| Compound | Symmetry | System | Theory | Remark | Surface energy [J/m2] | experiment |
|---|---|---|---|---|---|---|
| Ag₂InTe₃ | Cc | (021)-oriented surface | r2SCAN+rVV10 | perhaps lowered by a distortion | 0.38 | - |
| In₄Sb₃Se | I4̄2m | (110)-oriented surface | r2SCAN+rVV10 | - | 0.51 | - |
| YRhO₃ | Pnma | (021)-oriented surface | r2SCAN+rVV10 | - | 2.25 | - |
| TiRuGe | Ima2 | (231) surface | r2SCAN | - | 1.92 | - |
| rosiaite-type calcium metaantimonate | - | (101̄1)-oriented surface | r2SCAN+rVV10 | - | 1.22 | - |
| CdZn₃O₄ | Pmn2₁ | (100)-oriented surface | r2SCAN | - | 1.08 | - |
| Y₂CdIn | Fm3̄m | (331)-oriented surface | r2SCAN | - | 1.11 | - |
| ScMo | Pm3̄m | (111)-oriented surface | r2SCAN | perhaps lowered by a distortion | 1.45 | - |
| AgCuZnSnSe4 | I-4 | (110) surface | r2SCAN | may be polar | 0.43 | - |
| CrGa₂ | P4/mmm | (111)-oriented surface | r2SCAN | - | 1.16 | - |
| Ca₂Rh₃Sn₅ | Cmc2₁ | (100)-oriented surface | r2SCAN | perhaps lowered by a distortion | 0.98 | - |
| Fe₃Ir | Fm3̄m | (311)-oriented surface | r2SCAN | - | 2.75 | - |
| K₂CuAsSe₄ | Fddd | (013)-oriented surface | r2SCAN | - | 0.21 | - |
| BaMnCuAs₂ | P4/nmm | (001)-oriented surface | r2SCAN | - | 0.64 | - |
| Ba₄BiS₂ | Cmcm | (011)-oriented surface | r2SCAN+rVV10 | - | 0.54 | - |
| Sr₂Pb(AsO₄)₂ | R3̄m | (101̄1)-oriented surface | r2SCAN | perhaps lowered by a distortion | 1.01 | - |
| Fe₇Ni₃ | C2/m | (201̄)-oriented surface | r2SCAN | - | 2.41 | - |
| TlBrF | P4/mbm | (201)-oriented surface | r2SCAN+rVV10 | perhaps lowered by a distortion | 0.24 | - |
| Rb2AgVSe4 | Fddd | (013) surface | r2SCAN+rVV10 | - | 0.28 | - |
| Hf₂Mn | I4/mcm | (110)-oriented surface | r2SCAN+rVV10 | - | 2.17 | - |
| PbTe₂ | I4/mcm | (101)-oriented surface | PBEsol | - | 0.29 | - |
| Sc₅Si₃ | P6₃/mcm | (0001)-oriented surface | r2SCAN+rVV10 | - | 1.59 | - |
| Te2O5 | P21 | (101) surface | r2SCAN | - | 0.69 | - |
| MgO | Pm-3m | (100) surface | r2SCAN | - | 0.65 | MgO (phase not stated): surface energy = 1.2 J/m² ((100) face, 77 K, effective fracture surface energy, in liquid N2, cleavage) |